DFT results

porous methylated silica glass (SiCOH) containing two CH3 groups per three Si (modeled by Si27C18O45H54), reaction Si-CH3 + CH3OH → Si-OCH3 + CH4 of one molecule with one Si-CH3 bond, at one 1.84 Å bond picked as typical, with the attacked Si bonded to 3 O and 1 C, and the leaving C to 3 H and 1 Si at angles of 111°, 111° and 111° to the bond, in the product | r2SCAN+rVV10 (remark: the glass is a bond-switching model) | distance from the attacked Si to the molecule's O: 1.62 Å